Computed values

Q: What does PBEsol give for Mg4Nb2O9 (P321) (P321 order with 50% unlike pairs)?
A: The total energy with respect to the P-3c1-ordered phase is 139.0 meV atom⁻¹.